First-principles data

tetragonal Sr5Mg21Ge15 [P4/m, #83]; r2SCAN meta-GGA; enthalpy of formation: -0.42 eV/atom